When HfN2OSi (P2_1) (on the lattice of GeSiN2O) is calculated with LDA+U (remark: doubtful), the average electron effective mass is 2.12 m_e.